{"formula": "Rh3Y2Zr2", "sg": "R-3m", "case": "-0.5% (0001) biaxial strain", "xc": "GGA-PBEsol", "cell volume per atom [Å³ per atom]": 20.6}
{"formula": "AsBiS3Sb2Te3", "sg": "Pm", "xc": "PET-MAD-S 1.6+D3(BJ) (machine-learned potential)", "cell volume per atom [Å³ per atom]": 28.6}